Formula, Space group, System, Method, Remark, Result
gas-phase oxidative addition Ru(tmm)(CO)2 + HI → RuH(tmm)I(CO)2, -, tmm: trimethylenemethane, ωB97X-D3(BJ), "a species has a lower, rearranged form; a species is a high-lying triplet, not what would really form", reaction entropy at 298 K and 1 bar -116.8 J/(mol K); zero-point contribution to the reaction enthalpy -0.2 kJ/mol
diamond cubic elemental silicon, -, Ti interstitial (Ti_i), r²SCAN, -, "distance from the Ti atom to its nearest neighbour, Si (charge +2) 2.46 Å; distance from the Ti atom to its nearest neighbour, Si (charge +1) 2.45 Å"
α-cristobalite SiO2(101) slab with single (Q3) silanols at a coverage of 4.9 nm⁻², -, "surface O atom (bonded to Si, and to Hf of the adsorbate; 0.4 Å below the adsorbate-free surface's top heavy atom) beside the adsorbed product of the step O-HfCl3* + iPrOH → O-HfCl2(OiPr)* + HCl (earlier: HfCl4 binds at O-H and loses Cl as HCl), adsorbed at an areal density of 0.61/nm²", PBEsol ΔSCF on r2SCAN+rVV10 geometries, "its lab check passed, but had no case like this; the product may have lower forms", "core-level O 1s binding energy (from the vacuum level of the adsorbate-free surface, calibrated to one measured line) 537.06 eV; core-level O 1s binding-energy shift (relative to the substrate's own line) -0.88 eV"
solid C2H4Cl6Ge2 (SMILES [Cl][Ge]([Cl])([Cl])[CH2][CH2][Ge]([Cl])([Cl])[Cl]), -, "molecular crystal, space group P21/c, Z = 2 in the primitive cell, hypothetical structure based on the Si analogue", rev-vdW-DF2, this method missed its lab check on differences between like compounds, change in zero-point energy on sublimation -1.5 kJ/mol
Al(Me-amd)(CH3)2 adsorption on the Al/Sc-terminated (111) surface of Al3Sc, -, "Me-amd: N,N'-dimethylacetamidinate", rev-vdW-DF2, -, longest C-N bond length within the adsorbate 1.48 Å; C-C bond length within the adsorbate 1.50 Å
gas-phase dissociative ionization e⁻ + Hf(EtCp)(NMe2)3 → Hf(EtCp)(NMe2)2⁺ (rearranged) + NMe2 + 2 e⁻, -, -, r2SCAN-D4//ωB97X-D3(BJ), not checked against measurements, thermochemical threshold energy at 0 K 8.53 eV
gas-phase ion-pair formation e⁻ + Ir(CO)(PMe3) → Ir(CO)⁻ + PMe3⁺ + e⁻, -, -, PBE0-D3(BJ)//ωB97X-D3(BJ), "not checked against measurements; includes a large, rough spin-orbit shift", thermochemical threshold energy at 0 K 8.81 eV
gas-phase oxidative addition IrCp(CO) + SiH2Cl2 → IrH(SiHCl2)Cp(CO), -, -, ωB97X-D3(BJ), -, reaction entropy at 298 K and 1 bar -190.6 J/(mol K); zero-point contribution to the reaction enthalpy 7.9 kJ/mol
a-In–Ga–Zn–O with cation ratio In:Ga:Zn = 5:1:3, -, "In atom (bonded to 5 O at 1.99 to 2.30 Å), non-defective cell, melt-quench realization 3", LAK on r2SCAN geometries, "such values missed their lab check, which had only other elements; a learned potential made the glass", quadrupole coupling C_Q of ¹¹⁵In 163 MHz
gaseous CF3CHF, -, "name: 1,2,2,2-tetrafluoroethyl radical", ωB97M-V without VV10//ωB97X-D3(BJ), -, dipole moment 1.78 D
"disordered RuO2 layer on Ru(0001), with 3.8 OH per nm² (a model of ruthenium's native oxide) versus amorphous SiO2 with 4.1 OH per nm²", -, "initial uptake of tricarbonyl(trimethylenemethane)ruthenium with no inhibitor, precursor at 10 Pa", transition-state theory on rev-vdW-DF2//r2SCAN+rVV10 (no better than guessing on published processes), "this method missed its lab check on sticking probabilities; first steps on ideal surfaces, not a film's selectivity; one patch of a glass that a learned potential made; the reference surface relaxed to a lower form; the slab has a lower form; this approach missed its lab check on selectivity; uptake on oxidised Ru may be too low", log10 of the uptake rate on oxidised Ru over that on SiO2 (150 °C) 1.5
CHCHCHCHCHO/Rh(111) adsorption system, -, -, rev-vdW-DF2, -, shortest bond from adsorbate C to surface Rh 2.04 Å; shortest bond from adsorbate O to surface Rh 2.16 Å; longest C-C bond length within the adsorbate 1.46 Å; C-O bond length within the adsorbate 1.35 Å
a-In–Ga–Zn–O with cation ratio In:Ga:Zn = 3:1:1, -, "In atom (bonded to 6 O; 3.22 Å from the defect) at interstitial H (charge +1; as a hydroxyl; nearest metals In at 2.6 Å, In at 2.6 Å, In at 2.8 Å, In at 2.9 Å and In at 3.1 Å)", HSE06 on r2SCAN geometries, "such values missed their lab check, which had only other elements; a learned potential made the glass", quadrupole coupling C_Q of ¹¹⁵In 263 MHz
a Si dangling bond (backed by two Si and one O) with added F near the interface of HfO2/nitrided SiO2 on Si(001), -, "0.4 Å into the Si from interface 1, the upper (001) face of Si against SiO2", HSE, "one site in one model; the site was built around H, so may be tight; a lower structure may be missing; not checked against measurements", binding energy (positive if bound) relative to a free F atom (charge 0 before and after) 6.11 eV; binding energy (positive if bound) relative to a free F atom (Fermi level at the VBM of Si) 5.82 eV; binding energy (positive if bound) relative to a free F atom (Fermi level at mid-gap of Si) 6.11 eV; binding energy (positive if bound) relative to a free F atom (Fermi level at the CBM of Si) 6.09 eV
gas-phase dissociative ionization e⁻ + InCl2(NMe3) → InCl2 + NMe3⁺ + 2 e⁻, -, -, ωB97M-V//ωB97X-D3(BJ), not checked against measurements, thermochemical threshold energy at 0 K 8.88 eV
a-GaZnO (Ga:Zn = 1:5), -, "Zn atom (neighbours O at 1.93, 1.96, 2.00 and 2.03 Å; nearest metal Zn at 2.91 Å; 5.93 Å from the defect) at an O vacancy holding one H (charge 0; as H on metal; the missing O was bonded to 1 Ga and 2 Zn; nearest metals Ga at 1.6 Å, Zn at 2.1 Å, Zn at 2.9 Å, Zn at 3.1 Å and Zn at 3.5 Å)", LAK on r2SCAN geometries, not checked against measurements; a learned potential made the glass; the isotropic part lacks core polarization; this form is never the stable one in HSE06, isotropic ⁶⁷Zn hyperfine coupling 6.1 MHz; principal ⁶⁷Zn hyperfine value (smallest in size) 5.7 MHz; principal ⁶⁷Zn hyperfine value (middle in size) 5.9 MHz; principal ⁶⁷Zn hyperfine value (largest in size) 6.7 MHz
gas-phase DEA reaction e⁻ + LuH → Lu + H⁻, -, -, CCSD(T)//ωB97X-D3(BJ), "not checked against measurements; includes a large, rough spin-orbit shift; an atom's spin-orbit lowering may be too small", thermochemical threshold energy at 0 K 2.44 eV
reactant complex (RC) for the ligand-exchange reaction SiH2Cl2 + AlCl3 → SiHCl3 + AlHCl2 in the gas phase, -, total electron spin 0, ωB97X-D3(BJ), -, Al-H distance (bond that the reaction forms) 3.27 Å; Al-H Mayer bond order (bond that the reaction forms) 0.00
substitutional fluorine impurity (F_O) in amorphous InGaZnO4 prepared by melt quenching at 270 K/ps, -, "O position, pre-defect bond distances (Å): 1.83 (Ga), 2.02 (Zn), 2.14 (In), 2.21 (In)", HSE, a learned potential made the glass; not checked against measurements; one site in one model, "reaction energy of filling the O vacancy (negative if favourable) (from ½F2, charge 0 when empty and +1 when filled, Fermi level at the conduction band minimum) -4.11 eV; reaction energy of filling the O vacancy (negative if favourable) (from ½F2, charge +2 when empty and +1 when filled, Fermi level at the conduction band minimum) -4.50 eV"
gaseous Mo(NMe2)⁺, -, "quintet, cation of: (dimethylamido)molybdenum", ωB97X-D3(BJ), -, zero-point energy 2.230 eV
second intermediate in the aqueous cleavage of the Si-N bond of Si(OH)3-NH2 (a cluster model of silicon nitride) by F⁻, -, "2 further explicit waters, etchant at 1 mol/L, associative path; at this point: adduct", ωB97M-V/SMD//B3LYP-D4, -, Si-N Wiberg bond order (bond to the leaving group) 0.41; intrinsic atomic orbital charge on the central Si 1.89 e; intrinsic atomic orbital charge on the leaving N -0.78 e; Si-F Wiberg bond order (new bond) 0.49
"BCl3 adsorbed on clean Ge(100)-(2×2), primitive cell, buckled dimers", -, "molecular adsorbate, areal density 0.78 nm⁻²", r2SCAN+rVV10, "this method missed its lab check; partly dissociated, with a bond stretched by over 18%; at best metastable, as a reacted form is lower in r2SCAN+rVV10", adsorption energy (negative if bound) -0.99 eV
Al2La, Fd-3m, La on Al's site, r²SCAN, -, relaxation volume (96-site supercell) 24.2 Å³; Bader charge of the antisite La atom 0.35 e
wurtzite gallium mononitride, -, "vacancy–As defect pair (VGa–AsN), total magnetic moment 1 μB for q = 0 and 0 μB for q = -1", r²SCAN, the same atoms are lower as another defect; it has rearranged away from the named sites; one charge is never the lowest (negative U); such values missed their lab check, "relaxation energy (charge 0, from the geometry of charge -1) 1.40 eV"